Computed values

ordered W0.25Mo0.75S0.5Se1.5 [Cm, No. 8], neutral Mo vacancy (site 3 of 3), 24 atoms/cell
functional: DFT-LDA
calculated HOMO-LUMO energy gap ΔEHL: 0.000 eV

HfSnS4 [Pc, No. 7]
functional: MACE-MPA-0 (machine-learned potential)
lowest optical phonon frequency at Γ (imaginary shown as negative): 56.81 cm-1

ordered Sb2S1.5Se1.5 [Pm, No. 6], neutral Se vacancy (site 5 of 6), 40 atoms/cell
functional: PBE+D3(BJ)
average outward relaxation of the first-neighbor shell around the defect: -0.244 Å
maximum host-atom displacement: 0.260 Å

trigonal Te(0001) surface, 15.9 Å thick film
functional: DFT (PBEsol)
surface energy γ: 0.48 J m⁻²

Ta2O5(100) surface [Pmmn, No. 59], 9.6 Å thick film
functional: PET-OMAD-S+D3(BJ) (machine-learned potential)
remark: doubtful
surface energy γ: 1.10 J m⁻²

Ca6AuMg [C2/m, No. 12]
functional: DFT (PBE)
D(E) averaged from about 0.2 eV below to about 0.2 eV above EF: 1.152 states/eV per atom

corundum-type In2O3(0001) surface, 4.9 Å thick film
functional: HSE06@PBE
IP: 6.78 eV
measured: In2O3 (Ia-3): ionisation energy = 8.15 eV

ScNbSi2 [Pmn21, No. 31]
functional: PET-OMat-S (machine-learned potential)
shear modulus (VRH average): 85.67 GPa
VRH Young's modulus: 212.1 GPa
ν (Hill average): 0.238
polycrystalline P-wave velocity: 7.176 km/s
polycrystalline transverse sound velocity: 4.207 km/s
Debye temperature ΘD from the average sound velocity: 543.9 K